At the hybrid DFT (HSE06) level, an In dopant on a Sn site next to an In dopant on a Sn site in tetragonal rutile SnO2 (charge -1, spin 1/2, about Cs symmetry, nucleus: Sn with 6 O at 2.04 to 2.07 Å, 4.89 Å from the atom with the most spin, mean of 2 alike) (remark: the isotropic part lacks core polarization) shows a smallest-magnitude principal value of the ¹¹⁹Sn hyperfine tensor of 9.84 MHz, a ¹¹⁹Sn hyperfine A-tensor eigenvalue with the second-largest absolute value of 11.9 MHz and an A(¹¹⁹Sn) principal value (largest in magnitude) of 11.9 MHz.